Calculated properties

in-plane migration of the substitutional In plus Ni-site vacancy pair along the Σ3 (112)[1-10] symmetric tilt boundary of NiAl with the CsCl structure was studied in RPBE (remark: not checked against measurements), where its segregation energy from the same defect in bulk NiAl (negative if bound) equals -1.08 eV.